Simulation summary

Within DFT-r2SCAN, a (110)-oriented Mg2Y3Ag surface in P4/mmm, #123 (film 5.2 angstroms in thickness) is found to have a computed band-gap energy of 0.00 eV. Within DFT-PBEsol, ordered K0.5Li0.5CuBr2 in I222, #23 is found to have a transverse elastic wave velocity in the polycrystal of 1.211 km/s and an elastic Debye temperature θD of 134.7 K. Within MEAM (force field), a (001)-oriented TiV surface in P4/nmm, #129 (film 12.9 angstroms in thickness) is found to have an E_surf of 2.88 J/m2. Substitutional bismuth on the lithium site in ferroelectric LiNbO3 in R3c, #161 (1 of 8 replaced) was studied in PBEsol0 (remark: doubtful: the moment doesn't fit the electron count, so bands are partly filled on this k-mesh), where its computed largest energy gap near the Fermi level equals 3.344 eV, its computed highest occupied to lowest unoccupied eigenvalue gap equals 0.000 eV, its total spin magnetic moment of the cell equals 0.750 μ_B and its largest single-site spin moment (m_max) equals 0.169 μ_B. Experimentally, undoped LiNbO3 (trigonal, R3c) has a band gap of 4.2 eV (single crystal). Within r2SCAN+SOC, the (110) surface of Nb5W4 in I4/mmm (13.7 Å film) is found to have a work function φ of 4.63 eV. YGa5Al in P4/mmm, #123 was studied in r2SCAN+SOC, where its average DOS within approximately ±0.4 eV of the Fermi level equals 0.355 states/eV per atom. Within DFT-HSE06, Zr substituting for Ba in Ba2SrInO in P4/mmm (1 in 12) is found to have an average DOS within approximately ±0.4 eV of the Fermi level of 0.465 states/eV per atom. a (110)-oriented Hf3Zr2CN4 surface in I4/mmm, #139 (film 9.1 angstroms in thickness) was studied in HSE12s, where its work function φ equals 2.01 eV.